Computed values

| Compound | Symmetry | Case | Theory | Density of states within about 0.4 eV of the Fermi energy [states/eV per atom] |
|---|---|---|---|---|
| B2Ba2Pt7Sr | C2/m | neutral boron interstitial, 36-atom cell | GGA-PBEsol | 0.288 |
| In5Ga2As2Sb5 | Cm | - | HSE | 0.047 |
| Ge6Hf5Mo5 | P321 | neutral hafnium vacancy (15-fold site), 32-atom cell | r2SCAN+SOC | 0.554 |
| Sn3Ge7Si2 | C2 | neutral Ge-on-Si antisite, 36-atom cell | HSE | 0.021 |